1. fluorinated monoclinic HfO2(-111), with 18.3 F per nm², Cl atom (bonded to Ta, and to Hf of the surface) of intact adsorbed TaCl5, coverage 0.76 per nm²: r2SCAN ΔSCF on r2SCAN+rVV10 geometries (remark: not checked against measurements; the surface is metastable, as it has a lower form; partly dissociated, with a bond stretched by over 18%; a bond of the surface opens) ΔBE Cl 2p3/2 vs. gaseous TaCl5 reference averaged over 5 Cl atoms bonded to Ta 0.19 eV, initial-state Cl 2p3/2 core-level shift vs. Cl bonded to Ta in gas-phase TaCl5, averaged over 5 such atoms 1.03 eV, final-state (screening) contribution to the Cl 2p3/2 binding-energy shift relative to Cl bonded to Ta in gaseous TaCl5, averaged over 5 such atoms -0.84 eV
2. second transition state in the aqueous cleavage of the Si-C bond of SiF3-CH2NH2 (a cluster model of a low-k film, as made or after a plasma) by HF2⁻, 3 further explicit waters, etchant at 1 mol/L, associative path; at this point: Si-F forms: ωB97M-V/SMD//B3LYP-D4 WBI of the Si–C bond to the leaving group 0.70, IAO charge on the central Si atom 1.95 e, leaving-carbon IAO charge -0.58 e, Wiberg bond index of the forming Si–F bond 0.06
3. C (space group Fd-3m, no. 227), Ba_C, charge -2, no free-carrier scattering, 1e20 defects/cm³: PBEsol (partly with r2SCAN force constants) + T-matrix and Boltzmann transport (remark: the same calculation in r2SCAN missed its lab check on dopants that give free carriers; from a small supercell, whose images affect the defect strongly) average inverse relaxation time for phonon-defect scattering at 4 THz (mass term only) 11 ns⁻¹, average inverse relaxation time for phonon-defect scattering at 6 THz (mass term only) 340 ns⁻¹, average inverse relaxation time for phonon-defect scattering at 8 THz (mass term only) 530 ns⁻¹, average inverse relaxation time for phonon-defect scattering at 12 THz (mass term only) 86 ns⁻¹, average inverse relaxation time for phonon-defect scattering at 16 THz (mass term only) 57 ns⁻¹, average inverse relaxation time for phonon-defect scattering at 24 THz (mass term only) 80 ns⁻¹
4. polar orthorhombic (Pca21) HfO2 with La on 6.25% of the cation sites and compensating vacancies on 1.56% of the O sites, clamped to the polar phase's (001) plane at +2% biaxial strain, in its own lowest orientation, one quasi-random Hf30La2O63 cell: HSE06 on r2SCAN+rVV10 geometries (remark: not checked against measurements) highest occupied level relative to that of the polar Pca2_1 film, aligned at the anions -0.01 eV, lowest unoccupied level relative to that of the polar Pca21 film, aligned at the anions 0.08 eV
5. amorphous In-Ga oxide (In:Ga = 1:2), O atom (bonded to 3 Ga at 1.84 to 1.89 Å), defect-free, quenched sample 6: HSE06 on r2SCAN geometries (remark: such values missed their lab check; a learned potential made the glass) C_Q(¹⁷O) 5.12 MHz
6. SiH(NMe2)3 adsorbed on fluorinated β-Ga2O3(010), with 2.9 terminal F and 8.7 bridging F per nm², coverage 0.73 per nm², intact: r2SCAN+rVV10 (remark: the surface is metastable, as it has a lower form) surface distortion energy 1.91 eV, adsorbate distortion energy 2.41 eV, ΔE_int of the deformed adsorbate and slab -7.28 eV, dispersion component of the adsorption energy from the nonlocal correlation functional -0.82 eV
7. rearranged amorphous Si3N4 with F and NH, recoil ejection of Si from the surface, kick along the outward normal to the Si atom, which has 4 Si-N bonds to the surface and lies 1.73 Å below the highest atom, 1.16 nm² cell at 0 K: r2SCAN+rVV10 on r2SCAN geometries (remark: not checked against measurements; a learned potential made the glass) energy required to fully detach neutral Si without re-optimisation of any atomic positions 15.03 eV
8. In-vacancy defect close to the Al2O3-on-In0.5Ga0.5As(001) interface (In0.5Ga0.5As termination: As), 2.3 Å into the In0.5Ga0.5As from interface 2, the lower As-terminated (001) face of In0.5Ga0.5As against Al2O3, at a site bonded to 4 As: HSE06 (remark: one site in one model; this method missed its lab check) isotropic 75As hyperfine splitting constant of the atom bearing the most spin density, in the -2 charge state -26.1 MHz
9. Ca4Zr3O10 (Ruddlesden-Popper), (001) film at +2% biaxial strain, space group Pc, the ideal Ruddlesden-Popper cell's axes a ≤ b: r2SCAN+rVV10 (remark: this method missed its lab check; the Ruddlesden-Popper cell can't hold tilts that may lower it; r2SCAN+rVV10 missed a lab check of how strain shifts anatase's soft mode) soft-mode frequency along the a axis 203 cm⁻¹, soft-mode frequency along the b axis 203 cm⁻¹, soft-mode frequency along the c axis 139 cm⁻¹, soft-mode dielectric strength normalised to the sum over all polar phonons (E ∥ a) 0.07, relative contribution of the soft mode to the lattice dielectric constant along b 0.07, relative contribution of the soft mode to the lattice dielectric constant along c 0.14
10. interstitial H near the interface of amorphous Al2O3 on amorphous Si3N4, 0.5 Å into the amorphous Al2O3 from interface 2, bonded to 1 O at charge +1, bonded to 2 Al at charge -1: HSE06 (remark: one site in one model; a metastable level; the H stays a proton, with its electrons on the stack's own atoms; its depth differs with its charge; this method missed its lab check; includes rebonding) mass-weighted structural difference between the equilibrium geometries in charge states 0 and -1 3.2 amu^½ Å
11. bulk GaP (F-43m) in which Ge substitutes for 6.25% of the Ga (N_Ge = 1.5×10²¹ cm⁻³), periodic array of neutral dopants, at the undoped r2SCAN lattice, no spin-orbit coupling: r2SCAN (remark: the same calculation in HSE06 missed its lab check) electron effective mass from the plasma frequency (undoped host, rigid bands, same n) 0.402 mₑ, ħω_p (unscreened, undoped host in the RBA, equal electron density) 2.30 eV
12. thermal ALD cycle Rh(CH2CHCH2)(CO)2 / purge / N2H4 / purge for Rh on Rh(100), doses: 10 Pa for 2 s then 100 Pa for 10 s, with 5 s purges: a mean-field microkinetic model on optB88-vdW//rev-vdW-DF2 (worse than guessing on published processes) (remark: this model missed its lab check; the model has no sink for the precursor's carbon, so any that stays limits growth; saturation is unsure, as dense layers rebuild the surface; self-limited growth, with solid C favoured) net number of Rh atoms deposited per unit area per cycle at 400 °C 1.5 atoms/nm²
13. In-Ga-Zn oxide (amorphous, 2:1:2 metal atomic ratio), O atom (bonded to 1 In, 1 Ga and 1 Zn; 2.54 Å from the defect) at an O vacancy (charge +2; the missing O was bonded to 2 In and 1 Zn; nearest metals In at 1.7 Å, In at 2.4 Å, Zn at 2.8 Å, Ga at 3.1 Å and Zn at 3.5 Å): HSE06 on r2SCAN geometries (remark: such values missed their lab check; a learned potential made the glass; the sign means little, as η is near 1) C_Q(¹⁷O) -5.20 MHz
14. amorphous gallium zinc oxide with an atomic Ga:Zn ratio of 1:2, O atom (bonded to 1 Ga and 3 Zn at 1.90 to 2.10 Å), defect-free, quenched sample 6: HSE06 on r2SCAN geometries (remark: such values missed their lab check; a learned potential made the glass) C_Q(¹⁷O) -2.97 MHz
15. gas-phase ligand exchange between PtCl2(CO)2 and SiF4 to form PtClF(CO)2 and SiClF3: ωB97X-D3(BJ) Pt-F distance (new bond, first product) 1.93 Å, Pt-F Mayer BO (bond formed, product 1) 0.66, Hirshfeld atomic charge of platinum in product 1 0.38 e, Si-Cl distance (new bond, second product) 2.00 Å, Mayer bond order (MBO) of the newly formed Si–Cl bond in the second product 1.28, q(Si) (Hirshfeld, second product) 0.59 e
16. amorphous In-Ga oxide (In:Ga = 2:1), Ga atom (bonded to 5 O; 3.48 Å from the defect) at interstitial H (charge -1; as a hydroxyl; nearest metals In at 2.8 Å, In at 2.8 Å, In at 3.0 Å, In at 3.0 Å and In at 3.2 Å): LAK on r2SCAN geometries (remark: such values missed their lab check; a learned potential made the glass; metals trap two of the electrons, and in HSE06 such forms are almost never as stable as charge +1; includes a lasting rearrangement of the glass) ⁷¹Ga quadrupole coupling C_Q (eQV_zz/h) -18.3 MHz
17. TiSi2 (space group Fddd, no. 70), vacancy-mediated cadmium diffusion, on Si's site, paired with a vacancy of Si, axes a < b < c: RPBE on r2SCAN geometries (remark: not checked against measurements; activation energies built on it missed their lab check) activation energy for migration within the (001) plane 1.00 eV, upper bound on the 3D migration barrier 1.17 eV, highest saddle-point energy for solute jumps, relative to the most stable solute–vacancy pair 0.91 eV
18. fluorinated hexagonal (wurtzite) ZnO(10-10) with a surface F density of 11.9 nm⁻², surface O atom (bonded to Zn, and to Mo of the adsorbate; 0.9 Å above the adsorbate-free surface's top heavy atom) beside intact adsorbed MoF6, coverage 0.75 per nm²: r2SCAN on r2SCAN+rVV10 geometries (remark: the surface is metastable, as it has a lower form; partly dissociated, with a bond stretched by over 18%; at best metastable, as a reacted form is lower; a bond of the surface opens; less sure, as electrons probably drifted into a level that the hole pulls down) Bader atomic charge q(O) in the core-hole final state, hole charge counted -0.53 e
19. Al3Sc (space group Pm-3m), L12 structure, in uniaxial strain normal to (111), lateral lattice held: r2SCAN (remark: not checked against measurements) ideal strength with lateral strains fixed at zero (first peak in true stress) 16.1 GPa, engineering tensile strain at peak stress 18 %, ratio of theoretical strength to longitudinal modulus 0.077
20. HN(CH3)2 adsorbed on Ni/Si-terminated NiSi(010) (axes b < a < c): rev-vdW-DF2 d(N_ads–Si_surf), shortest 2.00 Å, adsorbate C–N bond length 1.49 Å
21. one boron atom introduced into the amorphous Al60Ti40 structure, in one cell, at the highest saddle of the easiest endless path, with nearby atoms Al 2.01, Ti 2.05, Ti 2.17, Al 2.25, Ti 2.31 Å away: r2SCAN (remark: a learned potential made the glass; no mode is imaginary here, as the unstable one also moves the host) vibrational frequency ν_min of B (lowest of 3 modes, fixed host) 190 cm⁻¹, frequency of the second-lowest of the three boron vibrational modes with the host held fixed 492 cm⁻¹, vibration frequency of the stiffest of the three boron modes in a static host 755 cm⁻¹
22. complex of hydrogen with silicon-site phosphorus close to where HfO2 meets (001)-oriented Si, 0.4 Å into the Si from interface 1, the upper (001) face of Si against HfO2: r2SCAN (remark: one site in one model; includes a wider rearrangement of the stack; not checked against measurements) binding energy relative to interstitial H at a depth of 7.9 Å in the Si (positive if bound) with the Fermi level at Si midgap 1.32 eV, Eb (relative to H_i at 7.9 Å depth in Si, EF = EC of Si, positive if bound) 2.17 eV
23. clean rutile GeO2(110) surface, etch step NF3(g) → F (on 1 Ge) + NF2 (on 1 O) (NF3 breaking its N-F bond), 1.07 nm² cell: rev-vdW-DF2//r2SCAN+rVV10 (remark: not checked against measurements; sensitive to the slab's thickness) ΔE_ads prior to reaction (< 0 when bound) -0.29 eV, ΔE_rxn from isolated reactants to product -1.53 eV
24. monoclinic ZrO2, Sr_Zr–F_O, charge 0, spin 1/2, on the O site with 3 Zr at a mean 2.09 Å, about C1 symmetry, nucleus: Zr with 7 O at 2.03 to 2.44 Å, 2.05 Å from the atom with the most spin: PBEsol on HSE06 geometries (remark: this charge is never the stable one; the isotropic part lacks core polarization) anisotropic component (A∥ − A_iso)/2 of the ⁹¹Zr hyperfine tensor 0.64 MHz
25. YAG (Y3Al5O12), Cr_Al, on the 16a site with 6 O neighbours at a mean 1.92 Å: r2SCAN with HSE06 band edges (remark: less sure for a partly filled d or f shell; the carriers may be the host's own; a charge may not be stable; the host's gap may be too narrow; this method missed its lab check) transition level ε(0/-) measured from the VBM 6.09 eV, transition level ε(0/-) measured down from the CBM 0.17 eV
26. diamond-cubic Ge (space group Fd-3m), Bi on Ge's site next to C on Ge's site, at the measured lattice, charge 0, spin 1/2, about C3v symmetry, nucleus: Ge with 3 Ge at 2.43 Å and 1 Bi at 2.72 Å, 4.47 Å from the atom with the most spin, mean of 3 alike: DD-PBE0 on HSE06 geometries (remark: the isotropic part lacks core polarization) isotropic ⁷³Ge hyperfine constant -15.5 MHz, uniaxial part (A∥ − A_iso)/2 of the Ge-73 hyperfine tensor -3.27 MHz
27. C2H6 on an otherwise clean Ta(110) surface, coverage 0.81 per nm², intact: RPBE (remark: the same calculation in r2SCAN+rVV10 missed its lab check) adsorption energy E_ads (negative = exothermic) -0.01 eV
28. (101) face of alpha-cristobalite SiO2 carrying 4.9 hydroxyls per square nanometre as single silanols, C atom (in C6H15O6Si; bonded to 3 H and C; one of 3 alike) of the adsorbed product of the step O-Si(OEt)3* + O3 → O-Si(OEt)2(OCHMe-OOOH)* (earlier: Si(OEt)4 binds at O-H and loses OEt as EtOH), coverage 0.61 per nm²: PBEsol ΔSCF on r2SCAN+rVV10 geometries (remark: not checked against measurements; the product may have lower forms) shift in C 1s core-electron binding energy from that of C bonded to 3 H and C in gas-phase Si(OEt)4 0.28 eV
29. gas-phase reaction GeCl4 + HBr → GeBrCl3 + HCl: ωB97X-D3(BJ) Ge-Br distance (new bond, first product) 2.26 Å, Ge-Br Mayer BO (bond formed, product 1) 1.11, Hirshfeld atomic charge of germanium in product 1 0.40 e, H-Cl distance (new bond, second product) 1.28 Å, Mayer bond order (MBO) of the newly formed H–Cl bond in the second product 0.99
30. t-Hf0.5Zr0.5O2:Ca (P42/nmc) with 6.25% Ca on the cation sublattice and 3.12% charge-compensating V_O on the O sublattice, clamped to the polar phase's (111) plane at +2% biaxial strain, in its own lowest orientation, one quasi-random Hf15Zr15Ca2O62 cell: r2SCAN+rVV10 (remark: the tetragonal cell is distorted, and is tetragonal only on average) average bond length lav of Ca 2.373 Å
31. inward diffusion of F at the Si-terminated ZrSi2(021) surface, axes c < a < b, the most weakly bound atom of an adsorbed layer of 4.9 F atoms/nm² (3 per cell), with the others left on the surface, from its most stable site on the surface to that up to 2.58 Å deep: rev-vdW-DF2 + harmonic transition-state theory (remark: not checked against measurements; the saddle leads to a state with another adatom moved) decadic logarithm of the 200 °C rate coefficient in s⁻¹ -25.1, decadic logarithm of the 300 °C rate coefficient in s⁻¹ -18.6, decadic logarithm of the 400 °C rate coefficient in s⁻¹ -14.0
32. an extra Y atom in hydrogenated amorphous carbon (a-C:H) with 36% H, charge +2, Fermi level at mid-gap, mean over cells' lowest sites: HSE06 on r2SCAN geometries (remark: not checked against measurements; the glass is a bond-switching model; charge or spin leaves the guest in some cells; the glass settled further in some cells) E_sol vs. isolated Y atom -2.02 eV